Calculated properties

Ba5SrLa2In8 (I4/mmm, no. 139), +2% biaxial strain in the (100) plane, other dimensions held by HSE03 → theoretical energy gap 0.0 eV
alpha-MoB, -1.5% uniaxial strain along [001] by HSE06 → theoretical energy gap 0.0 eV; vs experimental value: unstrained MoB (α, I41/amd): band gap 0 eV (metallic, no gap)
PbS2O8 (C2/m, no. 12) by TASK → theoretical energy gap 1.7 eV
Sr2CdGeN (P21/m), -2% biaxial strain in the (001) plane by HSE06 → theoretical energy gap 0.0 eV
Ru3Ga (Fm-3m, no. 225) by vdW-DF-cx → theoretical energy gap 0.0 eV
C17H10FN3O2 (P-1) by rVV10 → theoretical energy gap 2.2 eV
Bi2YS4Cl (C2/m, no. 12), at 1.5 GPa by TASK → theoretical energy gap 2.7 eV
Cs2CdSnTeSe3 (Cmm2, no. 35) by r2SCANh → theoretical energy gap 2.4 eV